Calculated properties

Compound & Case & Functional & Remark & Result \\
\hline
vacant O site near the boundary between a nitrided SiO2 film and the polar faces of the 4H polytype of SiC & 0.6 Å into the amorphous SiO2 from interface 2, the C face, (000-1), of 4H-SiC against nitrided SiO2, total charge 0, reaction: Si-C + H2O → Si-OH + H-C & r²SCAN+rVV10 & one path at one site in one model; an end point may not be fully relaxed; may include a change elsewhere in the stack; not checked against measurements & Ea,rev 1.95 eV \\
a Si dangling bond (backed by two Si and one O) near the interface of HfSiO4 on Si(001) & 0.7 Å into the Si from interface 1, the upper (001) face of Si against HfSiO4, total charge 0, reaction: Si-H + H′2 → Si-H′ + HH′ & r²SCAN+rVV10 & one path at one site in one model; the products have a lower arrangement; the same calculation in HSE06 missed its lab check & Ea,rev 1.98 eV; ΔE = E_final − E_initial 0.17 eV \\
hexagonal La2O3(0001) hydroxylated to 10.0 OH/nm² & reaction OH* + EtSH → SEt* + H2O (surface group's replacement), A = 1.20 nm² per surface cell & ωB97M-V//r²SCAN+rVV10 & not checked against measurements; a barrierless path may exist; a higher saddle may lie on the way; a lower path may exist; the product isn't quite the equation's; the saddle covers only a later part of the step; the saddle covers only part of the step & reverse activation energy from an intermediate 0.11 eV \\
β-Si3N4(0001) with OH and NH coverages of 6.0 and 6.0 nm⁻² & etch step (*N)2Si(OH)2 + H2O(g) → (*N)Si(OH)3 + *NH (H2O breaking the Si-N back bond; once the site has reacted with 1 H2O; the site also has a dative bond to *NH2), simulation cell of 1.50 nm² & rev-vdW-DF2//r²SCAN+rVV10 & r2SCAN+rVV10 missed its lab check on barriers; a higher saddle may lie on the way; includes the relief of any strain from the step before; other bonds change too; the surface is metastable, as it has a lower form & Ea,rev 2.02 eV \\
clean GaAs(110) & etch step *GaCl + HCl(g) → *GaCl-Cl + H (on 1 As), where Cl is shared with Ga (HCl splitting its H-Cl bond; once the site has reacted with 1 HCl), simulation cell of 1.35 nm² & HSE06-D3(BJ)//r²SCAN+rVV10 & not checked against measurements; a barrierless path may exist; a higher saddle may lie on the way; a lower path may exist; the molecule first splits at other atoms; the saddle covers only a later part of the step; the saddle covers only part of the step & Ea,rev 0.07 eV \\
a-InGaZnO4 surface, OH coverage 6.9 nm⁻² & etch step *Zn + *OH + HF(g) + NH3(g) → *Zn-F + H2O(g) + NH3(g) (HF turning OH into H2O, with NH3 as the proton's relay, with its F going to Zn), surface area of 1.16 nm² per cell & HSE06-D3(BJ)//r²SCAN+rVV10 & not checked against measurements; a higher saddle may lie on the way; one patch of a glass that a learned potential made; the product is barely a minimum; the saddle covers only a later part of the step; the saddle covers only part of the step; the surface is metastable, as it has a lower form & reverse activation energy from the adsorbed products 0.01 eV \\
Si(111), with one OH on each top Si atom & etch step (*Si)3Si(OH) + H2O(g) + H2O(g) → (*Si)2Si(OH)2 + *SiH + H2O(g) (H2O breaking the Si-Si back bond, with a second H2O as the proton's relay), 1.15 nm² cell & HSE06-D3(BJ)//r²SCAN+rVV10 with a ωB97M-V cluster correction & r2SCAN+rVV10 missed its lab check on barriers; a barrierless path may exist; a higher saddle may lie on the way; the saddle covers only a later part of the step; the saddle covers only part of the step & reverse activation energy relative to the adsorbed products 2.16 eV \\
fluorinated β-Ga2O3(010) (2.9 nm⁻² terminal F, 8.7 nm⁻² bridging F) & etch step *GaF3 + HCl(g) → *GaF3-Cl + H (on 1 O), where Cl is shared with Ga (HCl splitting its H-Cl bond), simulation cell of 1.37 nm² & rev-vdW-DF2//r²SCAN+rVV10 & not checked against measurements; other bonds change too; the product isn't quite the equation's; the surface is metastable, as it has a lower form & Ea,rev 1.59 eV \\
pristine (1-102) facet of α-Al2O3 & etch step PF3(g) → F (on 1 Al) + PF2 (on 2 Al and 1 O) (PF3 breaking its P-F bond), simulation cell of 1.22 nm² & RPBE//r²SCAN+rVV10 & not checked against measurements; the path starts from an adduct; the saddle covers only a later part of the step; the saddle covers only part of the step & Ea,rev 0.05 eV \\
O dangling bond (backed by one Hf) near the interface of amorphous HfO2 on monolayer WS2 & 1.4 Å into the amorphous HfO2 from interface 1, total charge 0, reaction: O-H → bare O + H on a nearby anion & HISS & one path at one site in one model; the atom ends bonded to another, not bare; the end is hardly a minimum; not checked against measurements & Ea,rev 0.03 eV; ΔE = E_final − E_initial 0.81 eV \\
bare (111)B face of InAs reconstructed with 2×2 periodicity & reaction Sb(CH3)3(g) → Sb(CH3)2* + CH3* (dissociative adsorption) at two atoms of one trimer (bare As and bare As), A = 1.92 nm² per surface cell & rev-vdW-DF2//r²SCAN+rVV10 & r2SCAN+rVV10 missed its lab check on barriers; other bonds change too & Ea,rev 1.81 eV \\
hydroxylated α-cristobalite SiO2(101) (single silanols, 4.9 OH/nm²) & reaction O-H* + Ti(NEtMe)4 → O-Ti(NEtMe)3* + HNEtMe (first ligand exchange), in-plane supercell area of 1.63 nm² & HSE06-D3(BJ)//r²SCAN+rVV10 & r2SCAN+rVV10 missed its lab check on barriers; a higher saddle may lie on the way; the saddle covers only a later part of the step; the saddle covers only part of the step & reverse activation energy relative to the adsorbed products 0.54 eV \\
V_O near the orthorhombic Hf0.5Zr0.5O2(100)/amorphous Al2O3 interface & 5.9 Å into the orthorhombic Hf0.5Zr0.5O2 from interface 1, total charge 0, reaction: among the atoms of the O vacancy + H2, a step that breaks Zr-H and Hf-H and forms Hf-H & DFT-HSE06 & one path at one site in one model; a more direct path may be much lower; a doubtful saddle; no saddle lies above both ends; not checked against measurements & Ea,rev 0.83 eV \\
a regular Ge-Ge bond near the interface of nitrided GeO2 on Ge(001) & 1.1 Å into the Ge from interface 2, total charge 0, reaction: among the atoms of Ge-Ge + NH3, a step that breaks Ge-N, Ge-Ge and N-H and forms Ge-H, Ge-H, Ge-O and Ge-N & DFT-r2SCAN & one path at one site in one model; a more direct path may be much lower; an end point may not be fully relaxed; more than one step, with one saddle converged; not checked against measurements & Ea,rev 0.94 eV \\
Si dangling bond (backed by one Ge, one O and one Si) near the interface of HfO2/SiO2 on Si0.75Ge0.25(001) strained to Si & 0.6 Å into the Si0.75Ge0.25 from interface 1, the upper (001) face of Si0.75Ge0.25 against SiO2, total charge 0, reaction: Si• + H2O → Si-OH + H & DFT-r2SCAN & one path at one site in one model; the released atom ends up bonded, not free; an end point may not be fully relaxed; the products have a lower arrangement; not checked against measurements & Ea,rev 0.62 eV \\
otherwise H-covered Ge(110) & reaction GeH3SiH3(g) → GeH3* + SiH3* (dissociative adsorption) at two bonded surface atoms (bare Ge and bare Ge), 1.36 nm² cell & RPBE//r²SCAN+rVV10 & r2SCAN+rVV10 missed its lab check on barriers; a lower path may exist; other bonds change too; the product isn't quite the equation's & Ea,rev 0.42 eV \\
clean Pt(111) & reaction RuCp2 → Ru(C5H5)* + C5H5* (dissociative adsorption), A = 1.07 nm² per surface cell & RPBE//r²SCAN+rVV10 & r2SCAN+rVV10 missed its lab check on barriers; a higher saddle may lie on the way; its electronic state is in doubt; the saddle covers only a later part of the step; the saddle covers only part of the step & Ea,rev 0.91 eV \\
a Si dangling bond (backed by two Si and one O) near the interface of SiO2 on Si0.75Ge0.25(001) strained to Si & 0.7 Å into the Si0.75Ge0.25 from interface 2, total charge +1, reaction: Si-F → bare Si + F in a nearby bond & DFT-HSE06 & one path at one site in one model; more than one step, with one saddle converged; not checked against measurements & Ea,rev 1.28 eV \\
clean GaSb(110) & etch step *Ga + *SbH2 + HBr(g) → *Ga-Br + SbH3(g) (HBr turning SbH2 into SbH3; once the site has reacted with 2 HBr), simulation cell of 1.58 nm² & RPBE//r²SCAN+rVV10 & not checked against measurements; a higher saddle may lie on the way; the barrier may be largely the molecule's release from another site; the saddle covers only a later part of the step; the saddle covers only part of the step & reverse activation energy relative to the adsorbed products 0.28 eV \\
hydroxylated anatase TiO2(001), with 4.7 terminal OH per nm² & reaction OH* + HCOOH → O2CH* + H2O (surface group's replacement), 1.28 nm² cell & HSE06-D3(BJ)//r²SCAN+rVV10 & not checked against measurements; a higher saddle may lie on the way; the saddle covers only a later part of the step; the saddle covers only part of the step & reverse activation energy from the adsorbed products -0.03 eV \\
clean MgO(100) & etch step PF3(g) → F (on 2 Mg) + PF2 (on 2 Mg and 1 O), with the surface's Mg-O parted (PF3 breaking its P-F bond), simulation cell of 1.41 nm² & HSE06-D3(BJ)//r²SCAN+rVV10 & not checked against measurements; the path starts from an adduct; the product is barely a minimum; the saddle covers only a later part of the step; the saddle covers only part of the step; the saddle may be that of another motion & Ea,rev 0.00 eV \\
an N vacancy near the interface of Al2SiO5 on GaN(0001) & 6.2 Å into the GaN from interface 2, the N face, (000-1), of GaN against Al2SiO5, total charge +2, reaction: H in the N vacancy → the vacancy + H on a nearby anion & HISS & one path at one site in one model; the products have a lower arrangement; not checked against measurements & Ea,rev 1.01 eV; ΔE = E_final − E_initial 1.56 eV \\
As DB (backed by 2 Ga + 1 In) near the Al2O3/In0.5Ga0.5As(110) interface & 1.1 Å into the In0.5Ga0.5As from interface 2, the lower (110) face of In0.5Ga0.5As against Al2O3, total charge -1, reaction: As-H + H in a bond of the channel → bare As + H2 & DFT-HSE06 & one path at one site in one model; the bonds that change differ from those named; the products have a lower arrangement; not checked against measurements & Ea,rev 1.53 eV \\
clean (10-10) surface of InN & reaction Zn (adatom) + In (top layer) → Zn (top layer) + In (adatom) (an adatom's exchange into the top layer), A = 1.61 nm² per surface cell & HSE06-D3(BJ)//r²SCAN+rVV10 & not checked against measurements & Ea,rev (largest minimum-to-saddle rise) 1.71 eV \\